At the DFT-r2SCAN level, a (110)-oriented film of MnFeAl2 intermetallic (about 8 Å thick, with Ru for the outermost Fe) (remark: doubtful) shows a net spin moment of 1.1 Bohr magnetons per atom. At the DFT-PBEsol level, F on the Cl site in tetragonal lanthanum gallium chloride La3Ga4Cl (I4/mcm) (1 in 4) shows a substitution energy E_sub of -1.3 eV. At the r2SCAN+rVV10 level, a neutral O vacancy (site 3 of 4) in monoclinic CuI2O6 (P2_1/m) (36-atom cell) shows a total magnetic moment per cell of 4 Bohr magnetons and a max. atomic spin moment ms of 0.710 Bohr magnetons. At the DFT-HSE06 level, the (10-10) surface of hexagonal La3IrPd2Sn3 intermetallic (P-62m) (19.6 Å film) shows a theoretical energy band gap of 0.0 eV. According to r2SCAN+SOC, fluorite-type PtSn2(1 1 0) (Fm-3m) (4.6 Å film) has a theoretical energy band gap of 0.0 eV. At the DFT-PBEsol level, monoclinic barium tin telluride Ba2SnTe3(0 0 1) (C2/c) (9.0 Å film) shows an electron affinity χ of 2.2 eV. At the DFT-r2SCAN level, monoclinic Ge3SiC4 (Pm) shows a near-Fermi-level density of states (DOS, window half-width ≈ 0.4 eV) of 0.217 states/eV per atom. According to DFT-PBEsol, Ir4Pt5 (I4/mmm) has a volume of 15 Å^3/atom. According to DFT-HSE06, tetragonal strontium vanadium cobalt phosphide SrVCoP2(1 0 0) (I-4m2) (3.8 Å film) has a net spin moment of 0.8 Bohr magnetons per atom. At the DFT-HSE06 level, Pb on the Ga site in tetragonal InGaAsSb (P-4m2) (25% Pb) shows a theoretical energy of the lowest unoccupied state relative to the highest occupied state of 0.000 eV. According to DFT-PBEsol, the (11-20) surface of rhombohedral RuIr3 intermetallic (R-3m) (5.4 Å film) has a near-Fermi-level density of states (DOS, window half-width ≈ 0.2 eV) of 1.332 states/eV per atom. According to DFT-HSE06, a neutral O interstitial in cubic iron nickel boride Fe3Ni20B6 (Fm-3m) (29-atom cell) has a total magnetic moment per cell of 22.07 Bohr magnetons and a max. atomic spin moment ms of 3.591 Bohr magnetons. At the r2SCAN+D3(BJ)-ATM level, Mo on the Ta site in rhombohedral potassium lanthanum tantalum oxide KLa2TaO6 (R3) (1 in 4) shows a total magnetic moment per cell of 1 Bohr magnetons and a max. atomic spin moment ms of 0.565 Bohr magnetons. At the r2SCAN+SOC level, Au substituting for Pd (site 2 of 3) in YSc4Pd5 (P4/mmm) (1 in 20) (remark: doubtful: it includes the strain energy of another functional's geometry) shows a substitution energy E_sub of -0.1 eV. According to DFT-HSE06, the (1 1 0) surface of orthorhombic MnFe2Co intermetallic (Pmm2) (5.7 Å film) has a vacuum work function of 3.9 eV. At the DFT-r2SCAN level, orthorhombic chromium nitride Cr4N(1 1 0) (Fdd2) (9.4 Å film) shows a near-Fermi-level density of states (DOS, window half-width ≈ 0.2 eV) of 0.856 states/eV per atom. At the DFT-r2SCAN level, the (0 0 1) surface of orthorhombic Fe5Co6Al intermetallic (Immm) (6.0 Å film) shows an E_surf of 2.8 J m⁻². According to DFT-HSE06, tetragonal silver gallium tin selenide Ag2GaSnSe4 (I-4) has a near-Fermi-level density of states (DOS, window half-width ≈ 0.4 eV) of 0.299 states/eV per atom. According to DFT-r2SCAN, W on the Ta site in orthorhombic TaPt2Pd intermetallic (Pmmn) (1 in 8) has a lattice parameter a of 4.572 Å, a unit cell dimension b of 5.544 Å, a lattice constant c of 4.855 Å, a mean dopant-site bond length (CN = 12) of 2.774 Å and a change in average atomic volume of -0.329 %. At the DFT-r2SCAN level, a neutral Cu vacancy in trigonal Ag8Cu intermetallic (P-3m1) (36-atom cell, Ag-rich) shows a formation enthalpy of 1.0 eV. At the DFT-r2SCAN level, the (0 1 0) surface of monoclinic Nb5GaSn2 intermetallic (C2/c) (10.6 Å film) shows a nearest-neighbor distance averaged over all atoms of 2.697 Å, a slab thickness d between the centres of the outermost atoms of 9.163 Å and a shortest interatomic contact of 2.577 Å. At the DFT-HSE06 level, Te on the Bi site in tetragonal strontium zinc bismuth fluoride SrZnBiF (P4/nmm) (1 in 8) (remark: doubtful: it includes the strain energy of another functional's geometry) shows a substitution energy E_sub of -0.3 eV. At the optB86b-vdW level, a neutral Mo vacancy (site 2 of 3) in trigonal Mo3VS6Se2 (P3m1) (36-atom cell) shows a near-Fermi-level density of states (DOS, window half-width ≈ 0.4 eV) of 0.381 states/eV per atom, a spin polarization P close to the Fermi level of -12.53 %, a total magnetic moment per cell of 2.41 Bohr magnetons and a max. atomic spin moment ms of 0.777 Bohr magnetons. According to HSE06+D3, stibnite antimony sulfide has a theoretical energy band gap of 1.9 eV. Measurements on it find a band gap of 1.7 eV (orthorhombic, 300 K).